DFT results

one additional C atom incorporated in an amorphous TiSi matrix, in one cell, at the most stable site, with nearby atoms Si 1.84, Ti 2.04, Ti 2.09, Ti 2.19, Ti 2.20, Ti 2.32 Å away; DFT (r2SCAN) (remark: a learned potential made the glass); Bader charge of C -2.25 e; rough partial volume of C 4.7 Å³; largest displacement of a host atom (one of Si) 0.75 Å
rock-salt ZrAs, r2SCAN-optimized geometry; DFT (r2SCAN) (remark: the lattice has imaginary phonons at 295 K in one or more functionals); mean Fermi velocity 7.88 ×10⁵ m/s
the reaction Zn(C2H5)* + H* → Zn* + C2H6* on Mo(110); harmonic transition-state theory on rev-vdW-DF2 (remark: this method missed its lab check on barriers; only an estimate, as no saddle converged); log10 of the forward rate constant in s⁻¹ (200 °C, per site at unit coverages) 2.4; log10 of the forward rate constant in s⁻¹ (300 °C, per site at unit coverages) 4.0; log10 of the forward rate constant in s⁻¹ (400 °C, per site at unit coverages) 5.2; log10 of the backward rate constant in s⁻¹ (300 °C, per site at unit coverages) 3.8
Ge(GeH₃)₃-H oxidation at the Ge-H bond (Ge cluster model, oxidant: AcOOH, solvent: water), +3 explicit H2O, 1 M etchant, 1-step oxidation; ωB97M-V/C-PCM//B3LYP-D4 (remark: this method missed its lab check; probably too high, as this functional overestimates saddles with a long O-O bond); Gibbs energy of the transition state relative to the separated reactants (Ge-O forms, H-O forms, Ge-H breaks and O-O breaks, 25 °C) 137.2 kJ/mol
TaSi₂ (P6₂22), point defect Pᵢ; PBEsol + defect scattering theory (remark: not checked against measurements); residual resistivity in the dilute limit (averaged over directions) 60.8 μΩ cm per at.%
bond scission of adsorbed CH₃N that gives CH₂N* and H* on iridium (111); rev-vdW-DF2; C-H distance in the transition state (breaking bond) 1.46 Å; magnitude of the transition state's imaginary frequency (rigid slab) 660 cm-1; net Bader charge on the adsorbate in the transition state -0.40 e; zero-point correction to the forward barrier -0.14 eV
GaN, point defect Ru_Ga, total magnetization (μB): 3 for q = 0, 4 for q = -1, metastable minimum for q = 0; DFT (r2SCAN) (remark: a lower electronic state was found; the spin is unsure); mass-weighted displacement ΔQ between the charge states (0/-1) 3.44 amu^½ Å; largest displacement of an atom between the charge states (0/-1) 0.26 Å
reaction WOBr⁺(g) → WBr(g) + O⁺(g); ωB97M-V//ωB97X-D3(BJ) (remark: not checked against measurements); dissociation energy at 0 K 12.80 eV
amorphous InGaZnO₄ with 6.9 OH groups per square nanometer, reaction O-H* + O-AlCl2* → (O)2AlCl* + HCl (later ligand exchange; following O-H* + AlCl3 → O-AlCl2* + HCl; the grafted Al is bonded to one O and one OH of the surface), in-plane supercell area 1.16 nm²; r2SCAN+rVV10 (remark: this method missed its lab check on barriers; may be largely strain; one patch of a glass that a learned potential made; the products lie above the transition state; the saddle covers only part of the step); activation barrier 1.02 eV
clean (110) surface of tungsten, reaction HfCl4 → HfCl3* + Cl* at a full inhibitor layer of butylphosphonic acid (bound by BuPO3H2 → PC4H10O3* + ½ H2; 5.4 per nm²), less one molecule per cell,, in-plane cell area 1.48 nm²; r2SCAN+rVV10 (remark: the inhibitors move aside, over an unknown barrier; the reference layer relaxed to a lower form); reacting Hf-Cl distance at the transition state 3.75 Å; reacting Hf-W distance at the transition state 3.40 Å; reacting Cl-W distance at the transition state 3.40 Å
amorphous indium-zinc oxide (2:1 In:Zn), In atom (bonded to 6 O; 3.48 Å from the defect) at an O vacancy holding one H (charge +1; as H on metal; the missing O was bonded to 4 In; nearest metals In at 2.1 Å, In at 2.2 Å, In at 2.6 Å, In at 3.0 Å and In at 3.5 Å); LAK on r2SCAN geometries (remark: such values missed their lab check, which had only other elements; a learned potential made the glass; the sign means little, as η is near 1); quadrupole coupling C_Q of ¹¹⁵In 184 MHz
the gas-phase dissociative ionization e⁻ + Hf(SiCl3)Cl3 → HfCl3 + SiCl3⁺ + 2 e⁻; r2SCAN-D4//ωB97X-D3(BJ) (remark: not checked against measurements); thermochemical threshold energy at 0 K 10.56 eV
O-covered Re(0001) (1.0 O atoms per nm² on the terrace), etch step *ReO + *O → ReO2(g) (the Re is an adatom, and takes O from the terrace), 1.05 nm² slab cell; r2SCAN+rVV10 (remark: not checked against measurements); reaction energy (to the adsorbed products, before desorption) 0.35 eV; reaction energy (to the adsorbed product in its lowest form found) -0.16 eV
surface-bound SiBrI₃ on silicon-terminated NbSi₂(101̄2); detailed balance with unit sticking on optB88-vdW//rev-vdW-DF2 (remark: the same calculation in rev-vdW-DF2 missed its lab check on binding energies); log10 of the desorption rate constant in s⁻¹ (200 °C) 7.9; log10 of the desorption rate constant in s⁻¹ (300 °C) 9.4; log10 of the desorption rate constant in s⁻¹ (400 °C) 10.5
GaN (space group P63mc) with 1.39% Si occupancy of the N sites (6.1×10²⁰ Si atoms per cm³), periodic dopants in charge state q = 0, undoped lattice parameters from r2SCAN, w/o SOC; LAK on r2SCAN geometries (remark: not checked against measurements); band velocity relative to the undoped band's (corrected for the array's band folding, valence band, at the level that one hole per dopant would reach) 0.97; spectral weight kept by the unfolded band (valence band, at the level that one hole per dopant would reach) 67 %; share of the band on Si (valence band, at the level that one hole per dopant would reach) 0.2 %; share of the band on the replaced atom before doping (valence band, at the level that one hole per dopant would reach) 1.1 %
4H-SiC, Hᵢ–Oᵢ, 4H polytype, charge +1, Cs symmetry, local vibrational mode: the 3rd highest of 7, mainly a stretch of C-O; HSE06 at r2SCAN's lattice; harmonic wavenumber 1203 cm-1
gas-phase dissociative ionization e⁻ + InMeBr → InMe + Br⁺ + 2 e⁻; PBE0-D3(BJ)//ωB97X-D3(BJ) (remark: not checked against measurements); thermochemical threshold energy at 0 K 14.11 eV
Ge(100)-(2×1):Cl with one Cl per dimer atom, etch step (*Ge)2(*GeCl)GeCl + H2O(g) → (*Ge)2GeCl(OH) + *GeHCl (H2O breaking the Ge-Ge dimer bond), A_cell = 1.28 nm²; HSE06-D3(BJ)//r2SCAN+rVV10 with a ωB97M-V cluster correction (remark: not checked against measurements); adsorption energy before reaction (negative if bound) -0.35 eV; reaction energy (from the separated reactants to the product) 0.55 eV
gas-phase dissociative ionization e⁻ + WCl5(PMe3) → WCl5 + PMe3⁺ + 2 e⁻; B2GP-PLYP-D3(BJ)//ωB97X-D3(BJ) (remark: not checked against measurements); thermochemical threshold energy at 0 K 9.42 eV
GaF₃(011̄2) at its fivefold site, reaction Ga* + 3 F* + 2 NH3(g) → Ga vacancy + GaF3(NH3)2(g) at a top Ga atom (originally bonded to 5 F), 2.01 nm² slab cell; r2SCAN+rVV10 (remark: not checked against measurements); overall reaction energy per atom removed 2.01 eV
Si(C₃H₇)(OH)₂–OSiH₃ in aqueous solution, before reaction begins at the bond denoted by the dash; B3LYP-D4/C-PCM; Si-O distance (bond to the leaving group) 1.634 Å
decomposition of CH₃NH₂* to CH₃NH* and H* on the Sc/Si-terminated (010) surface of ScSi indexed with c < a < b; harmonic transition-state theory on optB88-vdW//rev-vdW-DF2 (remark: the same calculation in rev-vdW-DF2 missed its lab check on barriers); log10 of the backward rate constant in s⁻¹ (300 °C, per site at unit coverages) -1.8; log10 of the reaction probability per collision from the gas (300 °C) -0.9
ZrB₂ (P6/mmm), AlB₂-type crystal, [0001] shear loading on (101̄0), cell otherwise free to relax; DFT (r2SCAN); distance between the Zr-B neighbours that the load stretches most (at 0% shear strain) 2.549 Å; distance between the Zr-B neighbours that the load stretches most (at 1.4% shear strain) 2.567 Å; distance between the Zr-B neighbours that the load stretches most (at 3.5% shear strain) 2.596 Å; distance between the Zr-B neighbours that the load stretches most (at 7% shear strain) 2.647 Å; distance between the Zr-B neighbours that the load stretches most (at 10.5% shear strain) 2.701 Å; distance between the Zr-B neighbours that the load stretches most (at 14% shear strain) 2.759 Å
the aqueous cleavage of the Si-C bond of Si(OH)3-C≡CH (a cluster model of a low-k film, as made or after a plasma) by water, 3 further explicit waters, in pure water, associative path; r2SCAN-D4/SMD//B3LYP-D4 (remark: this method missed its lab check); Gibbs energy of the reactant complex relative to the separated reactants (25 °C) 5.9 kJ/mol; Gibbs energy of the first transition state relative to the separated reactants (Si-O forms and 2 H transfers, 25 °C) 68.9 kJ/mol; Gibbs energy of the intermediate relative to the separated reactants (adduct, 25 °C) 66.3 kJ/mol; Gibbs energy of the second transition state relative to the separated reactants (Si-C breaks and 2 H transfers, 25 °C) 98.5 kJ/mol; Gibbs energy of the product complex relative to the separated reactants (25 °C) -50.4 kJ/mol
adsorbed Al(C5H7O2)I2 on the mixed Al–Co-terminated (110) facet of CoAl, acac: acetylacetonate; rev-vdW-DF2 (remark: an adsorbate has partly split; some starts fell apart, so it may be short-lived); zero-point energy change on adsorption 0.01 eV; net Bader charge on the adsorbate 0.25 e; work function change on adsorption (one adsorbate per 1.6 nm²) -1.39 eV; highest harmonic wavenumber of the adsorbate 3125 cm-1
the aqueous cleavage of the Si-O bond of Si(OH)3-OSiF3 (a cluster model of SiO2) by HF, 3 further explicit waters, etchant at 1 mol/L, an alternative to the lowest path found, associative path; PBE0-D3(BJ)/SMD//B3LYP-D4 (remark: this method missed its lab check); Gibbs energy barrier at 25 °C (largest rise from the reactants or any minimum reached first) 49.5 kJ/mol
[FeCl₂(OH)(H₂O)]⁻(aq), distorted tetrahedral, quintet; ωB97M-V/SMD//B3LYP-D4 with no outer waters; HOMO energy -8.073 eV; LUMO energy (may be a diffuse state) 0.672 eV; continuum solvation energy -280.6 kJ/mol; dipole moment (about the center of mass) 8.83 D
Gd-doped polar orthorhombic ZrO₂ (Pca2₁) with Gd on 6.25% of cation sites and charge-compensating vacancies on 1.56% of O sites, Zr₃₀Gd₂O₆₃ SQS (one configuration), (001) film, in-plane strain +2% biaxial, single domain, long axis labelled 1, polarization axis labelled 3 with its sense taken from the fluorite parent; DFT (r2SCAN) (remark: not checked against measurements); elastic constant C44 71 GPa; elastic constant C55 52 GPa; elastic constant C66 83 GPa
an isolated pair of neutral H and Na atoms, lowest electronic state found, positive if the Na end is positive; scalar-relativistic r2SCAN; dipole moment (1.2 Å apart) 4.70 D; dipole moment (1.3 Å apart) 4.96 D; dipole moment (1.4 Å apart) 5.21 D
hydrogen loss from adsorbed PH₂ (PH₂* → PH* + H*) on the Ni/Si-terminated NiSi(010) slab with bulk axes b < a < c; harmonic transition-state theory on optB88-vdW//rev-vdW-DF2 (remark: the same calculation in rev-vdW-DF2 missed its lab check on barriers); log10 of the forward rate constant in s⁻¹ (200 °C) 11.0; log10 of the forward rate constant in s⁻¹ (300 °C) 11.3; log10 of the forward rate constant in s⁻¹ (400 °C) 11.6; log10 of the backward rate constant in s⁻¹ (300 °C, per site at unit coverages) 6.1
gaseous IrI, name: iridium monoiodide; ωB97X-D3(BJ); Hirshfeld charge on the Ir atom 0.12 e; Hirshfeld charge on the I atom -0.12 e; Hirshfeld spin population on the Ir atom 1.89; Hirshfeld spin population on the I atom 0.11
gas-phase dissociation Ti(NMe2)⁺ → Ti + NMe2⁺; ωB97M-V//ωB97X-D3(BJ) (remark: not checked against measurements; a ground state's spin is unsure; the ion is taken intact, though it has a lower isomer); dissociation energy at 0 K 5.69 eV